Simulation summary

Q: What does r2SCAN ΔSCF on r2SCAN+rVV10 geometries give for a C atom (in a molecule with no bond to the surface; bonded to 3 H and N; one of 4 alike) of intact adsorbed Zr(NEtMe)4 on silanol-terminated SiO2 (α-cristobalite, (101) face) with 4.9 single ≡Si–OH sites per nm² (adsorption density 0.61 nm⁻²) (remark: not checked against measurements; at best metastable, as a reacted form is lower)?
A: The core-level C 1s binding-energy shift (relative to C bonded to 3 H and N in gaseous Zr(NEtMe)4, a mean over 4 such atoms) is 0.10 eV, the initial-state part of the C 1s shift (relative to C bonded to 3 H and N in gaseous Zr(NEtMe)4, a mean over 4 such atoms) is 0.44 eV and the final-state (screening) part of the C 1s shift (relative to C bonded to 3 H and N in gaseous Zr(NEtMe)4, a mean over 4 such atoms) is -0.34 eV.

Q: What does RPBE ΔSCF on r2SCAN+rVV10 geometries give for a C atom (in C2H6N; bonded to 3 H and N; one of 2 alike) of the adsorbed product of the step SiMe3(NMe2) → SiMe3* + NMe2* on bare Rh(111) (coverage 1.01 per nm²) (remark: not checked against measurements; the product may have lower forms)?
A: The core-level C 1s binding-energy shift (relative to C bonded to 3 H and N in gaseous SiMe3(NMe2), after adding the adsorbate-free surface's work function) is -1.09 eV.

Task: estimate the HSE06 ΔSCF on r2SCAN+rVV10 geometries result for a C atom (bonded to 3 H and Si; one of 2 alike) of intact adsorbed SiMe2(NMe2)2 on fluorinated wurtzite ZnO(10-10) slab, 11.9 F per nm² (adsorption density 0.75 nm⁻²) (remark: not checked against measurements; the surface is metastable, as it has a lower form; a bond of the surface opens).
Answer: core-level C 1s binding-energy shift (relative to C bonded to 3 H and Si in gaseous SiMe2(NMe2)2) 1.49 eV

Task: estimate the r2SCAN ΔSCF on r2SCAN+rVV10 geometries result for a C atom (bonded to O and 2 C; one of 2 alike) of intact adsorbed acetylacetone (enol) on fluorinated monoclinic HfO2(001), with 7.6 bridging F per nm² (coverage 0.95 per nm²) (remark: not checked against measurements; one of several forms of this termination; the surface is metastable, as it has a lower form; less sure, as electrons probably drifted into a level that the hole pulls down).
Answer: core-level C 1s binding-energy shift (relative to C bonded to O and 2 C in gaseous Hacac, C-O 1.25 Å, C-C 1.43 to 1.50 Å) 0.65 eV and final-state (screening) part of the C 1s shift (relative to C bonded to O and 2 C in gaseous Hacac, C-O 1.25 Å, C-C 1.43 to 1.50 Å) -1.16 eV

Task: estimate the PBEsol ΔSCF on r2SCAN+rVV10 geometries result for a C atom (in C16H40N4Ta, which has no bond to the surface; bonded to N and 3 C) of reacted Ta(NtBu)(NEt2)3 (turned into C16H40N4Ta (with H from the slab, with no bond to the surface)) on β-Si3N4 (0001) with surface densities of 6.0 nm⁻² for OH and 6.0 nm⁻² for NH (adsorption density 0.67 nm⁻²) (remark: not checked against measurements; the surface is metastable, as it has a lower form; other products may be lower).
Answer: core-level C 1s binding-energy shift (relative to C bonded to N and 3 C in gaseous Ta(NtBu)(NEt2)3) 1.10 eV

Task: estimate the HSE06 ΔSCF on r2SCAN+rVV10 geometries result for a C atom (in C2H3O2, which has no bond to the surface; bonded to 3 H and C) of reacted acetic acid (split into C2H3O2 (with no bond to the surface) and H (on N)) on GaN(0001) with NH3 adsorbed on a quarter of the first-layer Ga atoms and NH2 on all the others (adsorption density 0.95 nm⁻²) (remark: not checked against measurements; the slab has an unscreened polarization field; other products may be lower).
Answer: core-level C 1s binding-energy shift (relative to C bonded to 3 H and C in gaseous AcOH) -2.70 eV

Q: What does RPBE ΔSCF on r2SCAN+rVV10 geometries give for a C atom (bonded to N and 3 C; C-N 1.49 Å, C-C 1.53 to 1.54 Å) of intact adsorbed W(NtBu)2(NMe2)2 on pristine (001) facet of C54-type TiSi2 (adsorption density 0.64 nm⁻²) (remark: not checked against measurements; the thin slab distorts; the surface is metastable, as it has a lower form; partly dissociated, with a bond stretched by over 18%; a bond of the surface opens)?
A: The core-level C 1s binding-energy shift (relative to C bonded to N and 3 C in gaseous W(NtBu)2(NMe2)2, after adding the adsorbate-free surface's work function) is -1.64 eV.

Task: estimate the r2SCAN ΔSCF on r2SCAN+rVV10 geometries result for a C atom (bonded to H and 2 C, and to Ru of the surface; one of 3 alike) of intact adsorbed Pt(MeCp)Me3 on pristine RuAl(110) (adsorption density 1.00 nm⁻²) (remark: not checked against measurements; partly dissociated, with a bond stretched by over 18%; at best metastable, as a reacted form is lower).
Answer: core-level C 1s binding-energy shift (relative to C bonded to H, 2 C and Pt in gaseous Pt(MeCp)Me3, a mean over 3 such atoms, after adding the adsorbate-free surface's work function) -1.59 eV, initial-state part of the C 1s shift (relative to C bonded to H, 2 C and Pt in gaseous Pt(MeCp)Me3, a mean over 3 such atoms, after adding the adsorbate-free surface's work function) 0.76 eV and final-state (screening) part of the C 1s shift (relative to C bonded to H, 2 C and Pt in gaseous Pt(MeCp)Me3, a mean over 3 such atoms, after adding the adsorbate-free surface's work function) -2.35 eV

Task: estimate the r2SCAN ΔSCF on r2SCAN+rVV10 geometries result for a C atom (in C4H12NSi; bonded to 3 H and C; one of 2 alike) of the adsorbed product of the step SiH2(NEt2)2 → SiH2(NEt2)* + NEt2* on pristine TiN(100) (adsorption density 0.86 nm⁻²) (remark: not checked against measurements; the program warned about the relaxation's electronic state; the product may have lower forms; the hole is probably overscreened in this small cell).
Answer: core-level C 1s binding-energy shift (relative to C bonded to 3 H and C in gaseous SiH2(NEt2)2, after adding the adsorbate-free surface's work function) -1.23 eV and final-state (screening) part of the C 1s shift (relative to C bonded to 3 H and C in gaseous SiH2(NEt2)2, after adding the adsorbate-free surface's work function) -1.81 eV

Q: What does HSE06 ΔSCF on r2SCAN+rVV10 geometries give for a C atom (in C7H11HfN; bonded to H, 2 C and Hf; one of 5 alike) of the adsorbed product of the step O-H* + O-Hf(C5H5)(NMe2)2* → (O)2Hf(C5H5)(NMe2)* + HNMe2 (earlier: HfCp(NMe2)3 binds at O-H and loses NMe2 as HNMe2) on hydroxylated m-ZrO2(001) at a bridging OH coverage of 7.5 nm⁻² (adsorption density 0.93 nm⁻²) (remark: not checked against measurements; the product may have lower forms)?
A: The core-level C 1s binding-energy shift (relative to C bonded to H, 2 C and Hf in gaseous HfCp(NMe2)3) is -0.22 eV.

Q: What does RPBE ΔSCF on r2SCAN+rVV10 geometries give for a C atom (bonded to H and 2 C, and to W of the surface; C-C 1.45 to 1.46 Å, C-surface W 2.19 Å; one of 2 alike) of intact adsorbed pyridine on clean W(110) (adsorption density 0.88 nm⁻²) (remark: not checked against measurements)?
A: The core-level C 1s binding-energy shift (relative to C bonded to H and 2 C in gaseous pyridine, the lower in binding energy of 2 such, after adding the adsorbate-free surface's work function) is -1.95 eV.

Q: What does HSE06 ΔSCF on r2SCAN+rVV10 geometries give for a C atom (bonded to 3 H and C; one of 3 alike) of intact adsorbed tBuNH2 on clean (100) surface of silicon with p(2×2) ordering of buckled dimers (adsorption density 0.85 nm⁻²) (remark: not checked against measurements)?
A: The core-level C 1s binding-energy shift (relative to C bonded to 3 H and C in gaseous tBuNH2) is -0.13 eV.

Q: What does PBEsol ΔSCF on r2SCAN geometries give for the Al-Cl pair (AlSi–ClC) in 4H-silicon carbide (4H polytype, charge +2, on the Si site with 4 C at 1.88 to 1.89 Å and the C site with 4 Si at 1.89 Å, atom: C with 3 Si at 1.85 to 1.88 Å and 1 Al at 1.91 Å, 1.9 Å from the defect) (remark: such values missed their lab check)?
A: The core-level C 1s binding-energy shift (relative to the same site in the perfect crystal) is 0.18 eV and the core-level C 1s binding-energy shift (relative to the mean over C's sites in the perfect crystal) is 0.15 eV.

Q: What does r2SCAN ΔSCF on r2SCAN+rVV10 geometries give for a C atom (in C2H5; bonded to 2 H and C, and to Al of the surface) of the adsorbed product of the step ZnEt2 → ZnEt* + Et* on pristine AlN(10-10) (adsorption density 1.08 nm⁻²) (remark: not checked against measurements; the product may have lower forms)?
A: The core-level C 1s binding-energy shift (relative to C bonded to 3 H and C in gaseous ZnEt2) is -2.06 eV, the initial-state part of the C 1s shift (relative to C bonded to 3 H and C in gaseous ZnEt2) is -0.26 eV and the final-state (screening) part of the C 1s shift (relative to C bonded to 3 H and C in gaseous ZnEt2) is -1.80 eV.

Task: estimate the RPBE ΔSCF on r2SCAN+rVV10 geometries result for a C atom (in C10H24N3W; bonded to 3 H and C; one of 6 alike) of reacted W(NtBu)2(NMe2)2 (split into C10H24N3W (on Mo) and C2H6N (on Mo)) on clean Mo(110) (adsorption density 0.65 nm⁻²) (remark: not checked against measurements; other products may be lower; the hole is probably overscreened in this small cell; a charge-transfer final state, so the main line may lie higher).
Answer: core-level C 1s binding-energy shift (relative to C bonded to 3 H and C in gaseous W(NtBu)2(NMe2)2, after adding the adsorbate-free surface's work function) 0.04 eV

Task: estimate the all-electron r2SCAN ΔSCF on r2SCAN+rVV10 geometries result for a C atom (bonded to 3 H and C; one of 2 alike) of gaseous ethane (C2H6) (isolated molecule).
Answer: core-level C 1s binding-energy shift (relative to C bonded to 4 H in gaseous CH4) -0.12 eV